ensemble Monte Carlo (on r²SCAN's valleys corrected by HSE06) predicts that Hg2GaTe3I (Cm) (bands: hse06, direction: fastest, kelvin: 300, field: 100, length: 50) has a MC-simulated electron mobility μ_n along the applied field of 780 cm²/Vs.
r2SCAN gives HfNb3Zn (I4mm) a magnetic moment of 0.00 μB/atom.
the Bethe-Salpeter equation for an X-ray absorption spectrum (on r²SCAN's bands) predicts that SiSF8 (R3m) has a BSE absorption cross-section at the first S K-edge peak of 1.45 Mb.
r2SCAN predicts that NbTi2 (P6/mmm) has a magnetic moment of 0.00 μB/atom.